1. InGaZnO4 (amorphous, low density, 5.53 g/cm³), Ga atom (bonded to 4 O; 2.73 Å from the defect) at an O vacancy (charge +2; the missing O was bonded to 1 In, 1 Ga and 1 Zn; nearest metals Zn at 2.4 Å, In at 2.5 Å, Ga at 2.7 Å, Zn at 3.0 Å and In at 3.2 Å): HSE06 on r²SCAN geometries (remark: such values missed their lab check; a learned potential made the glass) quadrupole coupling C_Q of ⁷¹Ga 20.6 MHz